DFT results

| crystal | space group | case | functional | remark | total magnetic moment per atom [μ_B/atom] |
|---|---|---|---|---|---|
| CrZn8 | I4/mmm | - | LDA | - | 0.35 |
| NbInS2 | - | (11-20)-oriented slab, about 8 Å thick, with V for the outermost Nb | r²SCAN | - | 0.15 |
| RuTlF6 | R-3m | (11-20)-oriented surface, 3.8 Å film | HSE06 | - | 0.38 |
| Mg4Ce2PtCu | Amm2 | - | HSE06 | - | 0.28 |
| orthorhombic perovskite ScVO3 | - | - | WC | - | 0.40 |
| K2NiF4-type Sr2VO4 | - | (100)-oriented surface, 5.7 Å film | HSE12s | - | 0.14 |
| Ti4Fe2As3 | - | (010)-oriented slab, about 11 Å thick ({10-10} on the underlying hexagonal axes), with Hf for the outermost Ti | optPBE-vdW | - | 0.35 |
| TiAlCu3 | R3m | - | r²SCAN | - | 0.10 |
| Tl2ReBr6 | C2/m | free-standing 2D crystal, 2 layers | HSEsol | not the ground state | 0.33 |
| ZrFe4Si2 | P42/mnm | (100)-oriented surface, 3.4 Å film | HSE06 | - | 1.40 |
| HNiOCl | R3m | (010) surface, 4.9 Å film | r²SCAN | - | 0.50 |
| Ti3GaO6 | R3 | - | optB88-vdW | - | 0.28 |
| VMn2Al5 | I4/mmm | (100)-oriented surface, 9.5 Å film | r²SCAN | doubtful | 0.75 |
| Li6Ce2Bi3As | Cm | - | r²SCAN | - | 0.17 |
| orthorhombic YFeO3 | - | (001)-oriented surface, 7.7 Å film | HSE06 | doubtful: the run may have ended in a false, metastable or unconverged electronic or spin state | 0.73 |
| Mn2FeCo7 | P1 | - | PBEsol | - | 1.94 |
| gamma-MnO2 | C2/m | (001) surface, 6.0 Å film | HISS | not the ground state | 1.00 |
| SrCo2PAs | I4mm | (100)-oriented surface, 7.6 Å film | r²SCAN | - | 0.08 |
| HfTiZr2Co2Si4 | C222 | - | r²SCAN | - | 0.32 |
| FeSn | Cmmm | - | PBEsol | - | 0.85 |
| CoNi2 | - | (001)-oriented slab, about 10 Å thick, with Pt for the outermost Ni | r²SCAN | - | 1.11 |
| AgCrTe2 | R-3m | - | r2SCAN-L | - | 0.75 |
| Ir2Co | I4/mmm | (110)-oriented surface, 9.4 Å film | HSE06 | - | 0.98 |
| ZrTi4Co | P4/mmm | (110)-oriented surface, 6.3 Å film | HSE06 | - | 0.35 |
| NiF3 | - | (11-20) film, about 10 Å thick | WC | - | 0.29 |
| Co2Ni2CuRu2 | Pm | - | PBEsol | - | 0.31 |
| Fe6CoPt2Ni | P4mm | (110)-oriented surface, 7.7 Å film | r2SCAN+rVV10 | - | 2.16 |
| Ti6WO12 | R-3 | (11-20)-oriented surface, 9.0 Å film | r2SCAN+D3(BJ) | - | 0.21 |
| Fe2Co3PdPt | Cm | - | r²SCAN | - | 1.72 |
| MgCu2Zn3O6 | P31m | - | r²SCAN | - | 0.17 |
| TiPd2Zn3 | P4mm | - | PBEsol | - | 0.08 |
| double perovskite Sr2CuOsO6 | - | - | r2SCAN+D3(BJ)-ATM | - | 0.24 |